{"compound": "Ba2CaMgCd2P2As2", "space_group": "Cm", "method": "PET-MAD-S 1.6 (machine-learned potential)", "S-wave velocity of the polycrystalline material [km/s]": 2.440, "θD from the mean sound velocity [K]": 271.3}
{"compound": "orthorhombic CuAgP2Se2", "space_group": "Pmc21", "method": "PET-OMat-S (machine-learned potential)", "S-wave velocity of the polycrystalline material [km/s]": 1.941, "θD from the mean sound velocity [K]": 233.4}
{"compound": "monoclinic CuAgZnSiSe2Te2", "space_group": "C2", "method": "PET-OMAD-S (machine-learned potential)", "S-wave velocity of the polycrystalline material [km/s]": 1.893, "θD from the mean sound velocity [K]": 217.0}
{"compound": "monoclinic PdPt7Zn3", "space_group": "Cm", "method": "PET-OMAD-S (machine-learned potential)", "S-wave velocity of the polycrystalline material [km/s]": 1.782, "θD from the mean sound velocity [K]": 245.6}